DFT results

Compound; Symmetry; Theory; ΔE_f [eV atom⁻¹]
SrCuF4; I4/mcm; r2SCAN meta-GGA; -3.06